Ir(111) with one fcc-bound O atom per four top-layer Ir atoms (2×2 periodicity), surface Ir atom (bonded to 9 Ir, and to 2 C of the adsorbate; 1.1 Å below the adsorbate-free surface's top heavy atom; one of 2 alike) beside the adsorbed product of the step RuCp2 → Ru(C5H5)* + C5H5*, adsorbed at a surface density of 0.98 × 10¹⁴ per cm² by r2SCAN+rVV10 (remark: the product may have lower forms) → shortest bond length Ir-Ir 2.68 Å, longest bond length Ir-Ir 2.81 Å, shortest bond length Ir-C (to the adsorbate) 2.19 Å, longest bond length Ir-C (to the adsorbate) 2.22 Å